DFT results

Co (Fm-3m) / PBE / net moment: 1.65 μB per atom [experiment: saturation moment per atom = 1.7 μB (fcc, approximate value)]
trigonal Mo3VS6Te2 (P3m1) / PBE+D3(BJ) / lattice constant a: 3.230 Å / lattice constant c: 24.81 Å